DFT results

Calculations on Ba$_{2}$AuCu(010) surface (Amm2, #38) (thickness t = 9.1 Å) with HISS (remark: doubtful: it includes the strain energy of another functional's geometry) yield a surface energy γ of 0.51 J/m2.